First-principles data

Q: What does GGA-PBEsol give for the cadmium zinc aluminum oxide CdZnAl4O8 (Cm) ([010], [100] shear strain component = +1.12%)?
A: The energy relative to the unstrained cell is 0.142 meV/atom and the shear stress is 0.399 GPa.